Calculated properties

With LC-ωPBE-D3(BJ)/SMD//B3LYP-D4, we obtain for the aqueous cleavage of the Si-N bond of Si(NH2)3-NHSiH3 (a cluster model of silicon nitride) by water (helped by acetic acid) (3 further explicit waters, etchant at 1 mol/L, associative path) (remark: this method missed its lab check) a relative Gibbs energy of TS4 (Si-N bond breaking, 25 °C, separated reactants set to zero) of -6.9 kJ/mol and a product-complex free energy at 25 °C, referenced to the free reactants of -106.8 kJ/mol.

Calculations on tetragonal (P42/nmc) ZrO2 with Gd on 6.25% of the cation sites and F on 3.12% of the anion sites (stress-free, one quasi-random Zr30Gd2O62F2 cell) with HSE (remark: not checked against measurements; 4f levels left out) yield a calculated band gap (counting any defect levels) of 5.75 eV.

With transition-state theory on optB88-vdW//r²SCAN+rVV10, we obtain for tricarbonyl(trimethylenemethane)ruthenium adsorbed on a full inhibitor layer of acetylacetone (enol) (bound by Hacac → C5H7O2* + H*; 2.6 per nm²), less one molecule per cell, on clean TiSi2(001) with the C54 structure (lateral cell area: 1.57 nm²) (remark: not checked against measurements; the slab has a lower form; with estimated vibrations) an Arrhenius E_des for intact molecular desorption at 250 °C of 1.56 eV, a log10 of the rate constant for non-dissociative desorption in s⁻¹ at 150 °C of 0.6, a log10 of the rate constant for non-dissociative desorption in s⁻¹ at 250 °C of 4.2 and a log10 of the rate constant for non-dissociative desorption in s⁻¹ at 350 °C of 6.6.

Calculations on wurtzite AlN with B on 8.33% of the cation sites (stress-free, one quasi-random Al44B4N48 cell) with r²SCAN+rVV10 yield a density (ρ) of 3.306 g/cm3, an effective polar-mode frequency perpendicular to the c-axis of 674 cm^-1 and an effective polar phonon frequency (∥ c) of 619 cm^-1.